First-principles data

Compound  Space group  System  Method  Remark  Result
PdNi  P3m1, #156  -  DFT-PBEsol  -  volume per atom 13 Å³ per atom
PbGe3Te12  I4/mmm  -  DFT (r2SCAN)  -  E_f 0.0 eV atom⁻¹
CaAg2S2  P-3m1, #164  -  DFT (LDA)  -  Debye temperature derived from elastic moduli 300.1 K
Au2AgZn4  R-3m  -  MACE-MPA-0 (machine-learned potential)  -  elastic stiffness constant C44 9.16 GPa; Poisson's ratio ν_H in the Hill approximation 0.410; longitudinal sound speed in the polycrystalline material 3.179 km s⁻¹; polycrystalline transverse sound velocity 1.241 km s⁻¹; Debye temperature derived from elastic moduli 161.7 K
Y2Au2SiGe  Cm  -  PET-OMAD-S (machine-learned potential)  -  E_f -0.9 eV atom⁻¹
ScGaAl4N6  P3m1  neutral Al vacancy (site 4 of 4), 36-atom cell, from the pure elements  DFT (LDA)  doubtful: it includes the strain energy of another functional's geometry  formation energy 9.6 eV
Mg4Rh2Ag3  P-3m1  -  PET-MAD-S 1.6 (machine-learned potential)  without LO-TO splitting  highest optical phonon frequency at Γ 305 cm⁻¹
Bi2S2Te  R-3m, #166  sheet, 3 ML  HISS+SOC  -  calculated minimum vertical band gap 0.652 eV
V8Cr  I4/mmm, #139  (101) slab, 5.6 Å thick film  hybrid DFT (HSE06)  -  calculated bandgap 0.0 eV
Bi2Al4O9  Pbam  Cr substituting for Al (4-fold site), 1 in 8  hybrid DFT (HSE06)  -  calculated largest eigenvalue gap in the neighborhood of the Fermi level 2.628 eV; calculated occupied-unoccupied gap 2.628 eV; M_tot per cell 3 μ_B; highest spin magnetic moment among all atomic sites 2.425 μ_B
LaMn3Ge2  P6_3/mmc, #194  -  DFT-PBEsol  -  elastic stiffness constant C13 64.65 GPa; elastic stiffness constant C33 179.3 GPa; elastic stiffness constant C44 68.93 GPa; highest spin magnetic moment among all atomic sites 1.998 μ_B; Poisson's ratio ν_H in the Hill approximation 0.318; longitudinal sound speed in the polycrystalline material 4.973 km s⁻¹
La2ScPt4Ga3  P-4m2, #115  neutral Pt-on-Ga antisite (8-fold site), 30-atom supercell, referenced to the pure elements  PET-OMAD-S (machine-learned potential)  -  formation energy -0.1 eV
TaRuFeAl  F-43m  Mn substituting for Fe, 1 in 8  r2SCAN+rVV10  doubtful: the moment doesn't fit the electron count, so bands are partly filled on this k-mesh  calculated largest eigenvalue gap in the neighborhood of the Fermi level 0.349 eV; calculated occupied-unoccupied gap 0.000 eV
LiCa4B3N6  Im-3m  Si substituting for B, 1 in 6  DFT (r2SCAN)  -  M_tot per cell 1 μ_B; highest spin magnetic moment among all atomic sites 0.158 μ_B
Sc4IrCu2Zn  R-3m  (10-10) surface, 4.0 Å film  hybrid DFT (HSE06)  -  vacuum work function 3.1 eV
Ti3Zn2Ga  Cmmm, #65  (100) slab, 4.0 Å thick film  hybrid DFT (HSE06)  -  calculated bandgap 0.0 eV